compound & space group & case & method & remark & result & experimental value \\
\hline
Al3InN4 & P3m1, #156 & - & GW (G0W0@PBE) & - & calculated smallest valence-to-conduction band gap at the same k-point 2.587 eV & - \\
AlInZn3O6 & R3m, #160 & uniaxially strained by +1% along [0001] & PBEsol & - & unit cell dimension a 3.240 Å; c-axis lattice parameter 41.70 Å; D_calc 5.704 g/cm³; ⟨dNN⟩ 1.956 Å; minimum distance from Zn to its nearest neighbors 1.961 Å; maximum distance from Zn to its first-shell neighbors 1.984 Å & - \\
marcasite-type ruthenium diphosphide & - & - & WC & doubtful & hole effective mass (harmonic mean over directions) 0.257 m_e & - \\
La2PbSnO6 & P4/mmm & - & PBEsol & - & calculated bandgap energy 0.00 eV & - \\
AlIn2P2As & Imm2, #44 & uniaxially strained by -1% along [010] & PBEsol & - & maximum distance from As to its first-shell neighbors 2.624 Å; average lateral strain 0.272 % & - \\
Cs3NbO8 & I-42m & - & PBEsol & - & second-order elastic constant C33 41.00 GPa; second-order elastic constant C44 8.24 GPa; ν (Hill average) 0.328; polycrystalline longitudinal elastic wave velocity vl 3.125 km/s; vt (polycrystal) 1.581 km/s; θD from elastic constants 199.4 K & - \\
lithium niobate & C2/m, #12 & - & LDA & - & hole effective mass (harmonic mean over directions) 1.458 m_e & - \\
cobalt(II) oxide & R-3m, #166 & - & LDA & - & total magnetic moment per atom 0.00 μ_B/atom & - \\
SrH4O3 & Pmc21, #26 & -1.6% (100) biaxial strain & PBE+D3(BJ) & - & cell volume per atom 9.1 Å³ per atom & - \\
CrNbCN & R3m & - & PET-OMat-S (machine-learned potential) & without LO-TO splitting & highest optical phonon frequency at Γ 645 cm-1 & - \\
Pt3PdSiGe3 & Pm, #6 & - & MS2 & - & near-Fermi-level density of states (DOS, window half-width ≈ 0.2 eV) 0.274 states/eV per atom & - \\
yttrium orthoaluminate & R-3, #148 & pressure: 8 GPa & PBEsol & - & relative volume change -4.085 % & - \\
cuprite (cuprous oxide) & - & +0.8% (110) biaxial strain & HSE06 & - & calculated smallest valence-to-conduction band gap at the same k-point 1.918 eV & unstrained Cu2O (Pn-3m): band gap = 2.1 eV (direct) \\
MgSrS2 & P4/mmm, #123 & - & PBEsol & - & calculated smallest valence-to-conduction band gap at the same k-point 1.605 eV & - \\
Mo2Te3S & - & freestanding sheet & rSCAN & doubtful & EA 3.66 eV & - \\
tin dioxide & P6222, #180 & using the TiO2 cell parameters & mBJ & doubtful & hole effective mass (harmonic mean over directions) 5.234 m_e & - \\
Ti2SnPb3O9 & Cm, #8 & - & r2SCAN & - & cell volume per atom 13.0 Å³ per atom & - \\
NbSiCSn & Cm, #8 & - & PBE & doubtful: it includes the strain energy of another functional's geometry & ΔHf 0.49 eV per atom & - \\
Nb2Ta3C5 & C2/m, #12 & - & MS2 & - & near-Fermi-level density of states (DOS, window half-width ≈ 0.2 eV) 0.340 states/eV per atom & - \\
GaScO3 & P63/mmc, #194 & +2% (0001) biaxial strain & PET-OMat-S (machine-learned potential) & - & strain energy per atom 7.340 meV/atom; average in-plane stress (σxx + σyy)/2 (tensile > 0) 4.933 GPa & - \\
CdMnTi2O6 & R3 & - & PBE+U & doubtful & hole effective mass (harmonic mean over directions) 4.572 m_e & - \\
Sc2ZnS2Se2 & Cmm2, #35 & - & HSEsol & - & calculated bandgap energy 2.83 eV & - \\
GaAl2B3N6 & Cm & - & PBE & doubtful: it includes the strain energy of another functional's geometry & ΔHf -0.72 eV per atom & - \\
C49 TiSi2 & Cmcm & -3% uniaxial strain along [010] & PBE & - & near-Fermi-level density of states (DOS, window half-width ≈ 0.2 eV) 0.272 states/eV per atom; strain energy per atom 7.973 meV/atom; uniaxial stress σ (positive in tension) -5.688 GPa & - \\
HfWO4 & Cmmm, #65 & - & PBE & - & D_calc 9.689 g/cm³; ⟨dNN⟩ 2.045 Å; unit cell dimension a 6.821 Å; lattice constant b 6.996 Å; c-axis lattice parameter 3.062 Å; mean Hf-site bond distance (CN = 6) 2.080 Å & - \\
NbFe3Li3O8 & R-3m, #166 & - & PBE & - & cell volume per atom 10.4 Å³ per atom & - \\
Ge2ZrTiO6 & Fm-3m, #225 & - & SCAN & - & calculated bandgap energy 1.82 eV & - \\
W & Im-3m & - & PBEsol & - & bulk modulus K 326 GPa & bulk modulus = 310 GPa (soft) \\
Pd2CeP2 & I4/mmm, #139 & - & PBE & without LO-TO splitting & highest optical phonon frequency at Γ 399 cm-1 & - \\
L12 PtFe3 & - & pressure: 3 GPa & MACE-MPA-0 (machine-learned potential) & - & lowest zone-center optical phonon frequency (negative if imaginary) 131.4 cm-1 & - \\
rhombohedral BaTiO3 & R3m & - & MACE-MPA-0 (machine-learned potential) & - & lowest zone-center optical phonon frequency (negative if imaginary) 161.5 cm-1 & - \\
SiGa & Fm-3m & - & SCAN & doubtful: it includes the strain energy of another functional's geometry & ΔHf 0.41 eV per atom & - \\